Calculated properties

Within r2SCAN+D4, HgP2 [P-3m1] is found to have a calculated VBM–CBM gap of 0.32 eV.
Gd2Nb3N5 [P63/mmc] was studied in r²SCAN, where its calculated VBM–CBM gap equals 0.00 eV.
AlFO [Pnma] was studied in r²SCAN, where its calculated VBM–CBM gap equals 6.18 eV.
Na2Se4TlV [I-42m] was studied in HSE, where its calculated VBM–CBM gap equals 1.63 eV.